Simulation summary

With DFT (r2SCAN), we obtain for ordered PdGa₀.₇₅Al₀.₂₅ (space group R3, rhombohedral) a colour CIELAB (L*) of 81, a colour CIELAB (a*) of -4, a colour CIELAB (b*) of 5 and a colour CIELAB (C*) of 6. With DFT (r2SCAN), we obtain for Au₂PtIrLa₄ (space group P2/m, monoclinic) a colour CIELAB (L*) of 85, a colour CIELAB (a*) of 4, a colour CIELAB (b*) of 41 and a colour CIELAB (C*) of 41. With DFT (r2SCAN), we obtain for NbHf₅N₆ (space group C2/m, monoclinic) a colour CIELAB (L*) of 93, a colour CIELAB (a*) of -1, a colour CIELAB (b*) of 5 and a colour CIELAB (C*) of 6. Calculations on Cu₅Sc₆Ge (space group Immm, orthorhombic) with DFT (r2SCAN) yield a colour CIELAB (L*) of 69, a colour CIELAB (a*) of 1, a colour CIELAB (b*) of 5 and a colour CIELAB (C*) of 5. Calculations on PtAlGe (space group F-43m) with DFT (r2SCAN) yield a colour CIELAB (L*) of 70, a colour CIELAB (a*) of 6, a colour CIELAB (b*) of 5 and a colour CIELAB (C*) of 8. With DFT (r2SCAN), we obtain for Y2Mg2Fe (space group I4/mmm) a colour CIELAB (L*) of 81, a colour CIELAB (a*) of -3, a colour CIELAB (b*) of 3 and a colour CIELAB (C*) of 4. Calculations on Hf₃CTe (space group Cmcm, orthorhombic) with DFT (r2SCAN) yield a colour CIELAB (L*) of 75, a colour CIELAB (a*) of -1, a colour CIELAB (b*) of 8 and a colour CIELAB (C*) of 8. Calculations on CuCaGe₃ (space group P2/m, monoclinic) with DFT (r2SCAN) yield a colour CIELAB (L*) of 79, a colour CIELAB (a*) of -2, a colour CIELAB (b*) of 1 and a colour CIELAB (C*) of 2.